An ultrathin sheet of nickelous oxide (under an in-plane biaxial strain of -1%) was studied in PET-OMat-S (machine-learned potential) (remark: without LO-TO splitting), where its top zone-centre optical mode equals 553 cm-1. An isolated sheet of Sb2SSeTe (biaxial in-plane strain ε = +4.5%) was studied in GGA-PBE, where its mean nearest-neighbour (NN) spacing equals 2.920 angstrom, its vertical distance between the top and bottom atoms equals 6.562 angstrom, its min. Te–1NN distance equals 3.024 angstrom and its maximum first-shell Te–neighbour separation r$_{max}$ equals 3.024 angstrom.